Compound & Symmetry & System & Theory & Remark & Result \\
\hline
non-crystalline Ga$_2$O$_3$ & - & Ga atom (bonded to 5 O at 1.87 to 2.02 Å), defect-free, quenched sample 5 & r²SCAN with semicore states & such values missed their lab check; a learned potential made the glass & quadrupole coupling C_Q of ⁷¹Ga 12.3 MHz \\
gas-phase abstraction WH2Cp2 + CF3 → WHCp2 + CHF3 & - & - & ωB97M-V//ωB97X-D3(BJ) & this method missed its lab check on transition metals' reaction enthalpies; strong spin-orbit coupling is left out & reaction enthalpy at 298 K -142.4 kJ/mol; Gibbs energy of reaction at 100 °C and 1 bar -144.1 kJ/mol; Gibbs energy of reaction at 200 °C and 1 bar -144.2 kJ/mol; Gibbs energy of reaction at 300 °C and 1 bar -144.2 kJ/mol; Gibbs energy of reaction at 400 °C and 1 bar -144.1 kJ/mol \\
wurtzite GaN & P6$_3$mc & Rh atom occupying a Ga lattice site (RhGa), charge +2, atom: N with 1 Rh at 1.92 Å and 3 Ga at 2.02 Å, 1.9 Å from the defect & r²SCAN & - & Bader charge of N (ground state) -1.29 e; change in the Bader charge of N (from the perfect crystal) 0.32 e \\
β-Si3N4(0001) with 6.0 OH and 6.0 NH per nm² & - & etch step (*N)Si(OH)3 + H2O(g) → *NH + Si(OH)4(g) (H2O breaking the last Si-N back bond, with a neighbouring group of the surface as the proton's relay; once the site has reacted with 2 H2O), 1.50 nm² cell & rev-vdW-DF2//r²SCAN+rVV10 & r2SCAN+rVV10 missed its lab check on barriers; the reference surface relaxed to a lower form; the surface is metastable, as it has a lower form & activation barrier (from the adsorbed state) 1.65 eV; transition-state energy (relative to the separated reactants) 1.02 eV; reverse barrier (from the adsorbed products) 1.71 eV \\
reaction MoH2Cp2* + H* → MoHCp2* + H2* on Mo(321) precovered with 10.8 H per nm² & - & 1.67 nm² cell & harmonic transition-state theory on rev-vdW-DF2 & this method missed its lab check on clean surfaces' barriers; an adsorbate's ring lies on the surface, and has nearly left its metal; the barrier may be too high, as the path starts above the reactants' lowest state; may be too fast, as any rise to the separated fragments isn't counted & log10 of the forward rate constant in s⁻¹ (200 °C, per site at unit coverages) -9.9; log10 of the forward rate constant in s⁻¹ (300 °C, per site at unit coverages) -5.8; log10 of the forward rate constant in s⁻¹ (400 °C, per site at unit coverages) -3.0 \\
amorphous Al$_2$O$_3$ on an amorphous InGaZn$_4$O$_7$ substrate & - & O atom (bonded to 3 Al at 1.85 to 1.94 Å; 5.0 Å from the defect's centre; 0.6 Å into the amorphous Al2O3 from the interface) at an O vacancy (charge +2; 1.0 Å into the amorphous InGaZn4O7 from the interface) in a stack & r²SCAN ΔSCF on HSE06 geometries & atoms' shifts narrowly missed their lab check; one small model of the interface; includes a wider rearrangement of the stack & core-level O 1s binding-energy shift (relative to the mean line inside the amorphous Al2O3 without the defect) 1.26 eV \\
near-interface N_Si in the HfO$_2$/Si(001) system & - & 2.1 Å into the Si from interface 1, the upper (001) face of Si against HfO2 & HISS & one site in one model; shallow levels aren't counted; includes a wider rearrangement of the stack; its depth differs with its charge & stable charge with the Fermi level at the VBM of Si 1 e; stable charge with the Fermi level at the CBM of Si -1 e \\
amorphous oxide of In and Ga in the atomic ratio 1:1 & - & O atom (bonded to 4 In; 3.28 Å from the defect) at an O vacancy (charge 0; the missing O was bonded to 3 In and 1 Ga; nearest metals Ga at 1.6 Å, In at 2.1 Å, In at 2.3 Å, In at 2.6 Å and In at 3.2 Å) & r²SCAN & not checked against measurements; a learned potential made the glass; with the core hole its sign may differ & initial-state O 1s binding-energy shift (relative to its element's mean in the defect-free film) 0.13 eV; initial-state O 1s binding-energy shift (relative to the same atom without the defect) -0.04 eV \\
CoAl & Pm-3m & in tension along [211], other stresses relaxed & r²SCAN & this method missed its lab check; run without spin, though a magnetic state lies lower at the highest stress & ideal tensile strength (first peak of the true stress) 27.7 GPa; ratio of the ideal strength to the Young's modulus 0.078 \\
ZrSiO4 & I41/amd & N on O's site next to N on O's site, charge +1, spin 1/2, about C1 symmetry, nucleus: Zr with 6 O at 2.06 to 2.42 Å and 2 N at 2.16 to 2.25 Å, 2.16 Å from the atom with the most spin & r²SCAN on HSE06 geometries & a lower, rearranged state exists & quadrupole coupling eQVzz/h of ⁹¹Zr -33.6 MHz; net spin on the atom (in its Voronoi cell) 0.006 electrons \\
amorphous oxide of In and Ga in the atomic ratio 3:1 & - & O atom (bonded to 3 In and 1 Ga at 1.85 to 2.26 Å), defect-free, quenched sample 8 & LAK on r²SCAN geometries & such values missed their lab check; a learned potential made the glass & quadrupole coupling C_Q of ¹⁷O -2.87 MHz \\
Mo_3 cluster on the clean InP(110) surface & - & lowest form found, including any reaction with the surface & rev-vdW-DF2 & the same calculation in r2SCAN+rVV10 missed its lab check; an atom lies within the surface; the lowest form lies wholly beneath the top layer; another search's cluster is lower in this method; it reacts with the surface, and a lower structure may well be missing & binding energy per atom against isolated adatoms (positive if bound) 0.72 eV \\
zinc-blende SiGe & - & Au atom occupying a Si lattice site (AuSi), an ordered alloy, net spin 1 μB at charge 0 and 0 μB at charge -1 & DD-r²SCAN & the spin is unsure; such values missed their lab check & vertical emission energy if radiative (electron capture at charge 0) 0.52 eV; vertical photoionization energy (electron release from charge -1) 0.71 eV; vertical emission energy if radiative (hole capture at charge -1) 0.38 eV; vertical photoionization energy (hole release from charge 0) 0.58 eV \\
a-InGaZnO (In:Ga:Zn = 2:1:1) & - & O atom (bonded to 3 Ga; 3.51 Å from the defect) at an O vacancy (charge +2; the missing O was bonded to 2 Ga and 1 Zn; nearest metals Ga at 1.8 Å, Zn at 1.9 Å, Ga at 2.7 Å, Ga at 2.7 Å and Ga at 3.4 Å) & LAK on r²SCAN geometries & such values missed their lab check; a learned potential made the glass & quadrupole coupling C_Q of ¹⁷O 5.19 MHz \\
cubic GaAs & - & interstitial Fe atom (Fe$_{\mathrm{i}}$), charge +2, spin 2, about C3v symmetry, nucleus: Ga with 4 As at 2.43 to 2.55 Å, 5.02 Å from the atom with the most spin, mean of 3 alike & HSE06 & the isotropic part lacks core polarization & principal ⁶⁹Ga hyperfine value (smallest in size) 1.59 MHz; principal ⁶⁹Ga hyperfine value (middle in size) 1.69 MHz; principal ⁶⁹Ga hyperfine value (largest in size) 6.74 MHz \\
bare tetragonal SrTiO3(001), SrO-ended & - & ordered monolayer of the phosphonic acid C4H11O3P (R-PO(OH)2 → RPO3H* + H*, R = butyl, H* on a surface anion), 3.3 molecules per nm², 1 per cell & rev-vdW-DF2 & this kind of calculation missed its lab check; such tilts were far too large; protons moved, so the layer isn't quite the equation's product & tilt of the tails from the surface normal 80 degrees \\